Calculated properties

RhIr2V3O12 (Imm2), temperature: 300, grain: 50 by Boltzmann equation in r²SCAN+U => mean relative phonon linewidth at 300 K (BTE, r2SCAN+U) 0.73 %
AlIr2V3O12 (Imm2), temperature: 300, grain: 50 by Boltzmann equation in r²SCAN+U => mean relative phonon linewidth at 300 K (BTE, r2SCAN+U) 0.91 %
Cu6SnO8 (Fm-3m), temperature: 300, grain: 50 by Boltzmann equation in r²SCAN+U => mean relative phonon linewidth at 300 K (BTE, r2SCAN+U) 1.28 %, coherence fraction κC/κL at 300 K (r2SCAN+U, BTE) 2.50 %
ZnNiO2 (R-3m), temperature: 300 by Boltzmann equation in r²SCAN+U => mean relative phonon linewidth at 300 K (BTE, r2SCAN+U) 3.50 %, coherence fraction κC/κL at 300 K (r2SCAN+U, BTE) 2.76 %
beta-Ag2MoO4, temperature: 300 by Boltzmann equation in r²SCAN+U => mean relative phonon linewidth at 300 K (BTE, r2SCAN+U) 15.63 %
Ni2SiO4 spinel, temperature: 300 by Boltzmann equation in r²SCAN+U+rVV10 => mean relative phonon linewidth at 300 K (BTE, r2SCAN+U) 0.95 %, coherence fraction κC/κL at 300 K (r2SCAN+U, BTE) 1.48 %
Fe3OF5 (Cmmm), temperature: 300, grain: 50 by Boltzmann equation in r²SCAN+U => mean relative phonon linewidth at 300 K (BTE, r2SCAN+U) 2.56 %, coherence fraction κC/κL at 300 K (r2SCAN+U, BTE) 10.99 %
Mg3VO4 (R-3m), temperature: 300 by Boltzmann equation in r²SCAN+U => mean relative phonon linewidth at 300 K (BTE, r2SCAN+U) 0.65 %, coherence fraction κC/κL at 300 K (r2SCAN+U, BTE) 1.21 %